DFT results

MoO(OH)Br$_2$* + H* → MoOBr$_2$* + H$_2$O* on Mo/Si-terminated tetragonal MoSi$_2$(110) by harmonic transition-state theory on RPBE//rev-vdW-DF2 (remark: the saddle is only one stage's, and another may be higher; DFT didn't follow the whole path) → log10 of the forward rate constant in s⁻¹ at 200 °C, per site at unit coverages -4.3, log10 of the forward rate constant in s⁻¹ at 300 °C, per site at unit coverages -1.3, log10 of the forward rate constant in s⁻¹ at 400 °C, per site at unit coverages 0.8, log10 k$_b$ (s⁻¹ per site, unit coverages) at 300 °C 3.0
antiferrodistortive SrTiO$_3$, Mg-vacancy pair (Mg$_{Ti}$–Vac$_{O}$), charge +1, spin 1/2, on the O site with 4 Sr and 2 Ti at a mean 2.49 Å, about C1 symmetry, nucleus: O with 2 Ti at 1.93 to 2.02 Å and 3 Sr at 2.65 to 2.85 Å, 2.85 Å from the atom with the most spin by r2SCAN on HSE06 geometries (remark: this charge is never the stable one; some of the distortion may be the host's own; in a test radical the isotropic part was over 25% off the all-electron value) → ¹⁷O hyperfine coupling (A$_{xx}$ + A$_{yy}$ + A$_{zz}$)/3 -8.00 MHz, electron–nuclear dipolar coupling constant T for ¹⁷O (A∥ = A$_{iso}$ + 2T) -7.41 MHz
(101) surface of α-cristobalite SiO$_2$ with 4.9 Q³ silanols/nm², band of the antisymmetric C-H stretch of CH3 bonded to N (the lower in wavenumber of 2 such; 6 modes per cell) at the reacting site after the step O-Mo(NMe2)3* → O-MoH(NMe2)2* + MeN=CH2 (earlier: Mo(NMe2)4 binds at O-H and loses NMe2 as HNMe2), slab model with a cell area of 1.6 nm² by r2SCAN+rVV10 (remark: the product may have lower forms) → d$_{avg}$ of the bonds involved in the stretching mode 1.096 Å, Cartesian harmonic force constant k coupling the two atoms along their bond 29.0 eV/Å²
Cu monomer on Zn(0001) by r2SCAN+rVV10 (remark: this method missed its lab check on barriers) → lowest hopping diffusion barrier 0.024 eV
V_Si near the Si$_3$N$_4$/Si(001) interface, depth 2.5 Å in Si (interface 1), site coordinated by 4 Si by HSE06 hybrid DFT (remark: one site in one model; shallow levels aren't counted; includes a wider rearrangement of the stack; the carrier is trapped on other atoms nearby; its rebonding leaves an atom further out short of a bond) → q(E$_F$ = E$_{VBM}$), Si 1 e, thermodynamically stable charge state for E$_F$ at the Si CBM -2 e
cubic La$_2$O$_3$, substitutional N on the O site by DD-RSH-CAM (remark: r2SCAN misplaces the host's 4f levels; an unsure finite-size correction; the carriers may be the host's own; a charge may not be stable; the host's gap may be too wide; this method missed its lab check) → (5+/4+) level relative to the valence band maximum 1.30 eV, (5+/4+) level's depth below the conduction band minimum 4.91 eV
Zr diffusion along the coincidence interface of Cu(001) with TiN(001), 13:9 coincidence cell, rotation angle 33.7°, TiN strained by 1.5% and 1.5% by r2SCAN meta-GGA (remark: this method missed its lab check; an idealized interface) → energy penalty for substitutional occupancy by Zr relative to its most stable state there 0.00 eV, relative energy of the substitutional Zr–vacancy pair on Cu sites, referenced to the most stable Zr state there 0.01 eV, energy penalty for Zr as an interstitial or interstitialcy relative to its most stable state there 0.17 eV
nitrogen-doped polar orthorhombic HfO$_2$ (space group Pca2_1), N on 3.12% of anion sites, compensating V_O on 1.56% of O sites, Hf$_{32}$O$_{61}$N$_2$ supercell of a (001) film at -2% biaxial strain, uniform switching path where polar and spacer layers trade places in function by r2SCAN meta-GGA (remark: the same calculation in r2SCAN+rVV10 missed its lab check; real films switch at far lower fields) → intrinsic E$_c$ from the steepest slope of the path (forward) 16.9 MV/cm, intrinsic coercive field from the maximum slope of the switching path, backward 12.5 MV/cm